First-principles data

When a Si dangling bond (backed by three C) near the interface of nitrided SiO2 on the polar faces of 4H-SiC (0.7 Å into the 4H-SiC from interface 1, the Si face, (0001), of 4H-SiC against nitrided SiO2, total charge 0, reaction: Si-H + HCl → Si-Cl + H2) is calculated with HSE06 + transition-state theory with a kT/h prefactor (remark: one path at one site in one model; not checked against measurements), the lg(k_f/s⁻¹), ZPE-corrected, at 125 °C is -0.8 and the lg(k_f/s⁻¹), ZPE-corrected, at 400 °C is 5.0.
When the •As(Ga2As) dangling bond near the Al2O3/GaAs(001) interface with As termination (1.2 Å into the GaAs from interface 1, the upper As-terminated (001) face of GaAs against Al2O3, total charge 0, reaction: As-H → bare As + H in a nearby bond) is calculated with r2SCAN + transition-state theory with a kT/h prefactor (remark: one path at one site in one model; not checked against measurements), the lg(k_f/s⁻¹), ZPE-corrected, at 125 °C is 0.7 and the lg(k_f/s⁻¹), ZPE-corrected, at 400 °C is 5.9.
We ran HSE06 + transition-state theory with a kT/h prefactor on a threefold-coordinated Ge with two Si and one Ge neighbours and an unpaired dangling bond, near SiO2 on relaxed Si0.5Ge0.5(001) (1.4 Å into the Si0.5Ge0.5 from interface 1, total charge 0, reaction: Ge-Cl + H2O → Ge-OH + HCl) (remark: one path at one site in one model; more than one step, with one saddle converged; not checked against measurements) and found that its lg(k_f/s⁻¹), ZPE-corrected, at 125 °C is 3.7 and its lg(k_f/s⁻¹), ZPE-corrected, at 400 °C is 7.7.
We ran HISS + transition-state theory with a kT/h prefactor on Ge DB with Ge_2O backbonding near the GeO2/Ge(001) interface (0.9 Å into the Ge from interface 1, total charge 0, reaction: among the atoms of Ge-Cl + H2O, a step that breaks Ge-Cl and O-H and forms Ge-O, Ge-Cl, Ge-O and O-H) (remark: one path at one site in one model; a more direct path may be much lower; may include a change elsewhere in the stack; not checked against measurements) and found that its lg(k_f/s⁻¹), ZPE-corrected, at 125 °C is 4.0, its lg(k_f/s⁻¹), ZPE-corrected, at 400 °C is 7.9, its decadic logarithm of the ZPVE-corrected rate constant of the reverse reaction in s⁻¹ at 125 °C is 3.7 and its decadic logarithm of the ZPVE-corrected rate constant of the reverse reaction in s⁻¹ at 400 °C is 7.7.
We ran HSE06 + transition-state theory with a kT/h prefactor on an O vacancy defect near the interface of an amorphous SiO2 film with a β-Ga2O3(-201) substrate (0.9 Å into the β-Ga2O3 from interface 2, total charge +1, reaction: H in the O vacancy → the vacancy + H on a nearby anion) (remark: one path at one site in one model; not checked against measurements) and found that its lg(k_f/s⁻¹), ZPE-corrected, at 125 °C is -5.8 and its lg(k_f/s⁻¹), ZPE-corrected, at 400 °C is 2.1.
When a regular O atom near the interface of SiO2 on Si0.75Ge0.25(001) strained to Si (0.3 Å into the Si0.75Ge0.25 from interface 1, total charge +1, reaction: H in a bond of the channel → H on the interface's O) is calculated with HISS + transition-state theory with a kT/h prefactor (remark: one path at one site in one model; more than one step, with one saddle converged; not checked against measurements), the lg(k_f/s⁻¹), ZPE-corrected, at 125 °C is -9.7, the lg(k_f/s⁻¹), ZPE-corrected, at 400 °C is -0.2, the decadic logarithm of the ZPVE-corrected rate constant of the reverse reaction in s⁻¹ at 125 °C is -6.0 and the decadic logarithm of the ZPVE-corrected rate constant of the reverse reaction in s⁻¹ at 400 °C is 2.0.
We ran HISS + transition-state theory with a kT/h prefactor on a Ge dangling bond (backed by two Si and one Ge) near the interface of SiO2 on relaxed Si0.25Ge0.75(001) (0.9 Å into the Si0.25Ge0.75 from interface 1, total charge -1, reaction: Ge-H + H in a bond of the channel → bare Ge + H2) (remark: one path at one site in one model; the bonds that change differ from those named; the same calculation in HSE06 missed its lab check) and found that its lg(k_f/s⁻¹), ZPE-corrected, at 125 °C is 6.3, its lg(k_f/s⁻¹), ZPE-corrected, at 400 °C is 9.2, its decadic logarithm of the ZPVE-corrected rate constant of the reverse reaction in s⁻¹ at 125 °C is 1.1 and its decadic logarithm of the ZPVE-corrected rate constant of the reverse reaction in s⁻¹ at 400 °C is 6.2.
We ran r2SCAN + transition-state theory with a kT/h prefactor on a near-interface Si-N bond in nitrided SiO2 on Si(001) (1.5 Å into the amorphous SiO2 from interface 1, total charge 0, reaction: Si-N + NH3 → Si-NH2 + H-N) (remark: one path at one site in one model; the bonds that change differ from those named; not checked against measurements) and found that its lg(k_f/s⁻¹), ZPE-corrected, at 125 °C is 3.8, its lg(k_f/s⁻¹), ZPE-corrected, at 400 °C is 7.7, its decadic logarithm of the ZPVE-corrected rate constant of the reverse reaction in s⁻¹ at 125 °C is 8.9 and its decadic logarithm of the ZPVE-corrected rate constant of the reverse reaction in s⁻¹ at 400 °C is 10.8.
We ran HISS + transition-state theory with a kT/h prefactor on Si DB with Si_2O backbonding near the HfSiO4/Si(001) interface (0.6 Å into the Si from interface 2, the lower (001) face of Si against HfSiO4, total charge 0, reaction: Si-H + H2O → Si-OH + H2) (remark: one path at one site in one model; not checked against measurements) and found that its lg(k_f/s⁻¹), ZPE-corrected, at 125 °C is -6.5, its lg(k_f/s⁻¹), ZPE-corrected, at 400 °C is 1.7, its decadic logarithm of the ZPVE-corrected rate constant of the reverse reaction in s⁻¹ at 125 °C is -4.8 and its decadic logarithm of the ZPVE-corrected rate constant of the reverse reaction in s⁻¹ at 400 °C is 2.7.